DFT results

When BaAg2Ge2 in Fmmm is calculated with DFT-r2SCAN, the density of states within about 0.4 eV of the Fermi level is 0.365 states/eV per atom, the shear modulus (Hill average) is 35.18 GPa, the Young's modulus (Hill average) is 89.21 GPa, the Poisson's ratio (Hill average) is 0.268, the longitudinal speed of sound in a polycrystal is 3.925 km/s and the transverse speed of sound in a polycrystal is 2.211 km/s.

We ran DFT-PBEsol on BaSrCu in P1 and found that its lattice constant a is 4.320 Å, its lattice constant b is 7.438 Å and its lattice constant c is 8.033 Å.

When a (001)-oriented surface of KLiCu2Cl4 in I222 (4.0 Å thick) is calculated with DFT (LDA), the surface energy is 0.2 J/m2.

We ran DFT-HSE06 on a (111)-oriented surface of UIr3 in Pm-3m (9.2 Å thick) and found that its work function is 4.2 eV.

We ran rev-vdW-DF2 on W substituting for Sc in ScZrRh2 in P4/mmm (1 in 8) and found that its density of states within about 0.4 eV of the Fermi level is 0.692 states/eV per atom.

When neutral antisite Sn on the Hf sublattice (site 2 of 2) in Hf2ZrSnSe8 in P2/m (24-atom supercell, referenced to the pure elements) is calculated with rVV10, the formation energy is 3.3 eV.

We ran DFT-r2SCAN on Ag2AlGaTe4 in P21 and found that its volume is 30 Å³/atom.

We ran DFT (LDA) on a (110)-oriented surface of HfTiAuCu in P4mm (11.6 Å thick) and found that its density of states within about 0.2 eV of the Fermi level is 0.726 states/eV per atom.

We ran DFT-HSE06 on La6GeP2Te3 in P-1 and found that its density of states within about 0.4 eV of the Fermi level is 0.313 states/eV per atom.

When the (110) surface of AuSnBi in F-43m (7.2 Å film) is calculated with DFT-PBEsol, the surface energy is 0.5 J/m2.

We ran DFT-r2SCAN on the neutral Pt vacancy in Y4PtAu3 in Pmm2 (calculated in a cell of 32 atoms) and found that its mean outward shift of the defect site's first shell of neighbours is 0.036 Å and its largest shift of a host atom is 0.104 Å.

When P on the Se site (site 3 of 5) in Cd6Se5Te in Pm (1 of 10 replaced) is calculated with DFT-HSE06, the computed gap between filled and empty levels is 0.000 eV.